When substitutional aluminum on an molybdenum site in a-Mo2C (averaged over the different sites) is calculated with PBEsol on r2SCAN geometries (remark: not checked against measurements; a learned potential made the glass), the E_sub with μ_Al and μ_Mo set to the bulk elements is -0.07 eV.
When Sn in place of one Si atom 4.4 Å below the Co/Si-terminated CoSi(100) surface is calculated with rev-vdW-DF2 (remark: this method missed its lab check on pure metals; the clean slab may be magnetic), the substitution energy referenced to solid α-Sn and solid Si is 2.42 eV.